Simulation summary

Formula & Functional & Work of separation [J/m²] & Shortest distance across [Å] & Interface dipole [eV] \\
\hline
cubic SrTiO$_{3}$ (110)/spinel MgSc$_{2}$S$_{4}$ (110) junction, fit 2 & r²SCAN+rVV10 & 0.989 & 2.00 & 0.595 \\
R-3m YOF(0001) on P-3m1 Pr2O3(0001) & r²SCAN+rVV10 & 1.64 & 2.36 & 1.16 \\
cubic CdS (110)/tetragonal AlInP$_{2}$ (100) [zincblende (110)] junction & r²SCAN+rVV10 & 1.77 & 2.31 & -0.208 \\
rhombohedral Al$_{2}$O$_{3}$ (0001)/trigonal SrMg$_{2}$Sb$_{2}$ (0001) junction & r²SCAN+rVV10 & 2.23 & 2.23 & -1.04 \\